Computed values

Formula; Space group; Theory; Energy of formation [eV/atom]
TiVSi; P4/nmm, No. 129; r²SCAN; -0.72
CoPtSn8; C222, No. 21; GGA-PBEsol; -0.22